Calculated properties

Calculations on a shorted capacitor of wurtzite Al0.86Sc0.14N (0001) between Ru(0001) electrodes (8 cation planes thick, ordered alloy with zigzag chains of the rarer cation, hcp Ru strained to fit the film, abrupt single-domain model, at the interface that the polarization points toward) with r2SCAN+rVV10 (remark: not checked against measurements) yield an areal number density of film Al to electrode Ru contacts of 19.7 per nm², a min. contact length (film Al to electrode Ru) of 2.58 Å, an average Al–Ru contact length (Al in the film, Ru in the electrode) of 2.80 Å, an areal number density of film N to electrode Ru contacts of 1.6 per nm², a min. contact length (film N to electrode Ru) of 2.59 Å and an average N–Ru contact length (N in the film, Ru in the electrode) of 2.59 Å.